PET-MAD-S 1.6 (machine-learned potential) gives Mo2NbTaAs4 in Pm (1/1 superlattice) a formation energy of -0.46 eV/atom.
GGA-PBEsol gives Al2VTaSc2As2 in Pm (1/1 superlattice) a formation energy of -0.45 eV/atom.
r²SCAN gives ordered PdSn0.5Ge0.5 in Pmn21 a formation energy of -0.46 eV/atom.
GGA-PBE predicts that ordered Ga0.5Al0.5As in Cm (remark: doubtful: it includes the strain energy of another functional's geometry) has a formation energy of -0.42 eV/atom.
LDA predicts that ordered Mg0.5Zn0.5Se in Pmc21 (1/1 superlattice) has a formation energy of -0.93 eV/atom.
r²SCAN gives Pt2Ni2GeSi3 in Pm (2/2 superlattice) (remark: doubtful: it includes the strain energy of another functional's geometry) a formation energy of -0.52 eV/atom.
r²SCAN gives ordered NiSi0.25Ge0.75 in Pm a formation energy of -0.32 eV/atom.
GGA-PBEsol gives CsSnClIBr in P4/mmm (1 + 1 superlattice) (remark: doubtful: it includes the strain energy of another functional's geometry) a formation energy of -1.31 eV/atom.
MACE-MPA-0 (machine-learned potential) gives Ni2RuPdGe2Si2 in Pm (2/2 superlattice) a formation energy of -0.44 eV/atom.
AM05 predicts that AgCsO in Cmcm (remark: doubtful: it includes the strain energy of another functional's geometry) has a formation energy of -0.72 eV/atom.
GGA-PBE predicts that Nb3CN2 in P-6m2 (remark: doubtful: it includes the strain energy of another functional's geometry) has a formation energy of -0.87 eV/atom.
r²SCAN predicts that Mo2TiHfCN3 in P3m1 (1/1 superlattice) (remark: doubtful: it includes the strain energy of another functional's geometry) has a formation energy of -0.81 eV/atom.
GGA-PBEsol predicts that PdTiHfZrSi4 in Pm (1/1 superlattice) has a formation energy of -0.70 eV/atom.
GGA-PBEsol gives Y2AgRbF8 in P2/m (1/1 superlattice) a formation energy of -3.37 eV/atom.
PET-OMAD-S (machine-learned potential) predicts that ordered PtGe0.5Si0.5 in Pmn21 has a formation energy of -0.62 eV/atom.
GGA-PBEsol predicts that a sheet of SnO2 (remark: doubtful: it includes the strain energy of another functional's geometry) has a formation energy of -1.64 eV/atom.